Within mBEEF, Ti<sub>2</sub>NbAl<sub>3</sub> (space group No. 164) is found to have a density of states within about 0.2 eV of the Fermi energy of 0.599 states/eV per atom.
Hf2ZrC3 (space group I4/mmm) was studied in HSE06, where its density of states within about 0.2 eV of the Fermi energy equals 0.090 states/eV per atom.
Within r²SCAN, Zr<sub>2</sub>InC (space group No. 166) is found to have a density of states within about 0.2 eV of the Fermi energy of 0.260 states/eV per atom, an average electron speed at the Fermi level of 5.916 10⁵ m/s, a direction-averaged Drude plasma frequency of 3.978 eV, an intraband plasma energy for polarisation parallel to the basal plane of 4.596 eV, a c-axis Drude plasma frequency of 2.287 eV and a ⟨ρλ⟩ (orientational average) of 20.32 10⁻¹⁶ Ω m².
Within r²SCAN, Te (space group Pm-3m) is found to have a density of states within about 0.2 eV of the Fermi energy of 0.547 states/eV per atom, an average electron speed at the Fermi level of 16.08 10⁵ m/s, a direction-averaged Drude plasma frequency of 10.79 eV and a ⟨ρλ⟩ (orientational average) of 6.818 10⁻¹⁶ Ω m².
Within rSCAN, TiMoZnAl (space group Pmmm) is found to have a density of states within about 0.2 eV of the Fermi energy of 0.466 states/eV per atom and an average electron speed at the Fermi level of 4.449 10⁵ m/s.
Within r²SCAN, CdB (space group No. 166) is found to have a density of states within about 0.2 eV of the Fermi energy of 0.272 states/eV per atom, an average electron speed at the Fermi level of 9.275 10⁵ m/s, a direction-averaged Drude plasma frequency of 8.123 eV, an intraband plasma energy for polarisation parallel to the basal plane of 8.270 eV, a c-axis Drude plasma frequency of 7.819 eV and a ⟨ρλ⟩ (orientational average) of 9.200 10⁻¹⁶ Ω m².
Within GGA-PBEsol, YSi2 (space group P6/mmm) (+3.6% shear strain between [0001] and [1-100]) is found to have a density of states within about 0.2 eV of the Fermi energy of 0.574 states/eV per atom, an average electron speed at the Fermi level of 6.979 10⁵ m/s, a ΔE vs. the undeformed cell of 3.653 meV per atom and a τ of 1.841 GPa.
Al2N (space group R-3m) was studied in rVV10, where its density of states within about 0.2 eV of the Fermi energy equals 0.176 states/eV per atom.